Computed values

Q: What does r²SCAN+SOC give for cubic InPdZr6 (No. 200)?
A: The formation energy per atom is -0.30 eV/atom.

Task: estimate the PET-OMAD-S (machine-learned potential) result for tetragonal CNNbZr (No. 123).
Answer: formation energy per atom -1.26 eV/atom

Task: estimate the rSCAN result for monoclinic Au2BaS2Se2Sn (No. 5) (remark: doubtful: it includes the strain energy of another functional's geometry).
Answer: formation energy per atom -0.85 eV/atom

Q: What does rVV10 give for monoclinic C2MnN2SSe (No. 8) (remark: not the ground state)?
A: The formation energy per atom is 0.06 eV/atom.

Q: What does RPA@r²SCAN give for HfRhNiSn (F-43m) (remark: doubtful: it includes the strain energy of another functional's geometry)?
A: The formation energy per atom is -0.64 eV/atom.

Task: estimate the PET-OMAD-S (machine-learned potential) result for rhombohedral Ca2Pt3Rh (No. 166).
Answer: formation energy per atom -0.81 eV/atom

Task: estimate the PBEsol result for hexagonal KNaS (No. 194).
Answer: formation energy per atom -1.05 eV/atom

Task: estimate the PBEsol result for monoclinic FePTe (No. 14).
Answer: formation energy per atom -0.48 eV/atom

Task: estimate the r2SCAN result for RbCdP (P-6m2).
Answer: formation energy per atom -0.45 eV/atom

Q: What does HSE06 give for tetragonal FrInO2 (No. 122)?
A: The formation energy per atom is -1.43 eV/atom.

Q: What does LAK give for CsAgCl2 (P4/nmm) (remark: doubtful: it includes the strain energy of another functional's geometry)?
A: The formation energy per atom is -1.59 eV/atom.

Q: What does LDA give for Rb2CdF2Cl2 (I4/mmm) (remark: doubtful: it includes the strain energy of another functional's geometry)?
A: The formation energy per atom is -2.26 eV/atom.